Calculated properties

Task: estimate the RPBE-D3//r2SCAN+rVV10 result for Ga(iPr)3 adsorbed on α-cristobalite SiO2(101) with 4.9 single silanols per nm² (undissociated, 0.61 molecules/nm²) (remark: the same calculation in r2SCAN+rVV10 missed its lab check).
Answer: adsorption energy (negative if bound) -0.83 eV

Task: estimate the HSE06-D3//r2SCAN+rVV10 result for benzene adsorbed on bare Si(100), with buckled dimers (p(2×2)) (undissociated, 0.85 molecules/nm²) (remark: the same calculation in r2SCAN+rVV10 missed its lab check).
Answer: adsorption energy (negative if bound) -1.82 eV

Task: estimate the RPA@PBEsol//r2SCAN+rVV10 result for HNMe2 adsorbed on amorphous HfO2 with 6.7 OH per nm² (undissociated, 0.84 molecules/nm²) (remark: not checked against measurements; one small patch, and a learned potential made the glass).
Answer: adsorption energy (negative if bound) -1.20 eV

Q: What does RPBE-D3//r2SCAN+rVV10 give for trisilylamine adsorbed on fluorinated α-Al2O3(0001), with 15.3 bridging F per nm² (undissociated, 0.73 molecules/nm²) (remark: not checked against measurements)?
A: The adsorption energy (negative if bound) is -0.42 eV.